DFT results

formula, space group, case, method, remark, result
Zr5Sn3Si, P6_3/mcm, "As_Si center, substitution level 1/4", DFT (PBEsol), -, substitution energy -0.61 eV
ZrMoN2, P31m, -, HSE06 hybrid DFT, doubtful: it includes the strain energy of another functional's geometry, energy of formation -1.07 eV per atom